Computed values

Q: What does r2SCAN+rVV10 with HSE06 band edges give for PbClF(001) on top of ZnGa2O4(100)?
A: The valence band step from ZnGa2O4 to PbClF is 0.516 eV and the conduction band step from ZnGa2O4 to PbClF is 0.384 eV.

Task: estimate the r2SCAN+rVV10 with HSE06 band edges result for Fm-3m NaCl(100) on Pnma Ca2Sn(001).
Answer: valence band step from Ca2Sn to NaCl -6.04 eV and conduction band step from Ca2Sn to NaCl 0.268 eV

Task: estimate the r2SCAN+rVV10 with HSE06 band edges result for Fm-3m NaF(100) on P3121 Te(10-10).
Answer: valence band step from Te to NaF -3.87 eV and conduction band step from Te to NaF 4.56 eV

Q: What does r2SCAN+rVV10 with HSE06 band edges give for rhombohedral Al2O3(0001) on top of WSe2(0001)?
A: The valence band step from WSe2 to Al2O3 is -2.68 eV and the conduction band step from WSe2 to Al2O3 is 4.11 eV.

Q: What does r2SCAN+rVV10 with HSE06 band edges give for ZnGa2O4(100) on top of ZnAl2O4(100), lattice match 2?
A: The valence band step from ZnAl2O4 to ZnGa2O4 is -0.227 eV and the conduction band step from ZnAl2O4 to ZnGa2O4 is -1.85 eV.

Q: What does r2SCAN+rVV10 with HSE06 band edges give for BaF2(110) on top of K2S(110), lattice match 2?
A: The valence band step from K2S to BaF2 is -4.60 eV and the conduction band step from K2S to BaF2 is 0.882 eV.

Q: What does r2SCAN+rVV10 with HSE06 band edges give for Pnma MoO3(100) on I-42d CuAlTe2(001)?
A: The valence band step from CuAlTe2 to MoO3 is -2.14 eV and the conduction band step from CuAlTe2 to MoO3 is -1.05 eV.

Q: What does r2SCAN+rVV10 with HSE06 band edges give for ZnGa2O4(110) on top of MgB7(010)?
A: The valence band step from MgB7 to ZnGa2O4 is -3.40 eV and the conduction band step from MgB7 to ZnGa2O4 is -1.13 eV.

Q: What does r2SCAN+rVV10 with HSE06 band edges give for Fm-3m NaCl(100) on I-42d AgAlS2(101), fit 2?
A: The valence band step from AgAlS2 to NaCl is -2.30 eV and the conduction band step from AgAlS2 to NaCl is 1.19 eV.

Task: estimate the r2SCAN+rVV10 with HSE06 band edges result for Mg2GeO4(110) on top of CoCr2O4(110).
Answer: valence band step from CoCr2O4 to Mg2GeO4 -2.28 eV and conduction band step from CoCr2O4 to Mg2GeO4 -0.883 eV

Q: What does r2SCAN+rVV10 with HSE06 band edges give for PbS(100) on top of PbZrO3(001)?
A: The valence band step from PbZrO3 to PbS is 1.73 eV and the conduction band step from PbZrO3 to PbS is -1.36 eV.

Task: estimate the r2SCAN+rVV10 with HSE06 band edges result for t-ZrO2(001) on top of NiCl2(0001).
Answer: valence band step from NiCl2 to ZrO2 -0.882 eV and conduction band step from NiCl2 to ZrO2 0.576 eV

Task: estimate the r2SCAN+rVV10 with HSE06 band edges result for R-3m NaYS2(10-11) on I4/mmm Bi2O2Se(101).
Answer: valence band step from Bi2O2Se to NaYS2 -1.05 eV and conduction band step from Bi2O2Se to NaYS2 1.19 eV

Task: estimate the r2SCAN+rVV10 with HSE06 band edges result for cubic ZnS(110) on top of BaSrTi2O6(100) [perovskite (110)].
Answer: valence band step from BaSrTi2O6 to ZnS 2.10 eV and conduction band step from BaSrTi2O6 to ZnS 2.20 eV

Task: estimate the r2SCAN+rVV10 with HSE06 band edges result for KBr(100) on top of Mg3NF3(100).
Answer: valence band step from Mg3NF3 to KBr -1.06 eV and conduction band step from Mg3NF3 to KBr -1.02 eV

Task: estimate the r2SCAN+rVV10 with HSE06 band edges result for PbS(100) on top of RbH(100), lattice match 2.
Answer: valence band step from RbH to PbS 0.738 eV and conduction band step from RbH to PbS -2.72 eV

Q: What does r2SCAN+rVV10 with HSE06 band edges give for CaTiO3(010) on top of CdP2(100)?
A: The valence band step from CdP2 to CaTiO3 is -2.76 eV and the conduction band step from CdP2 to CaTiO3 is -0.949 eV.

Q: What does r2SCAN+rVV10 with HSE06 band edges give for TiO2(112) (I41/amd) on top of In2S3(001)?
A: The valence band step from In2S3 to TiO2 is -1.83 eV and the conduction band step from In2S3 to TiO2 is -0.172 eV.

Task: estimate the r2SCAN+rVV10 with HSE06 band edges result for NiO(100) on top of Pb2ZrTiO6(110) [perovskite (100)].
Answer: valence band step from Pb2ZrTiO6 to NiO 0.372 eV

Task: estimate the r2SCAN+rVV10 with HSE06 band edges result for KBr(100) on top of CaO(100).
Answer: valence band step from CaO to KBr -1.13 eV and conduction band step from CaO to KBr -0.927 eV

Task: estimate the r2SCAN+rVV10 with HSE06 band edges result for P-31m SrSb2O6(10-11) on R-3m MgB9N(10-11).
Answer: valence band step from MgB9N to SrSb2O6 -3.00 eV and conduction band step from MgB9N to SrSb2O6 -0.502 eV

Q: What does r2SCAN+rVV10 with HSE06 band edges give for cubic ZnS(110) on top of cubic LaAlO3(110)?
A: The valence band step from LaAlO3 to ZnS is 2.07 eV and the conduction band step from LaAlO3 to ZnS is 0.605 eV.

Q: What does r2SCAN+rVV10 with HSE06 band edges give for NaBr(110) on top of GaSe(0001) (P63/mmc)?
A: The valence band step from GaSe to NaBr is -1.33 eV and the conduction band step from GaSe to NaBr is 2.22 eV.

Q: What does r2SCAN+rVV10 with HSE06 band edges give for P21/c La2Si2O7(001) on Pnma AlO2H(100)?
A: The valence band step from AlO2H to La2Si2O7 is -0.0184 eV and the conduction band step from AlO2H to La2Si2O7 is -0.921 eV.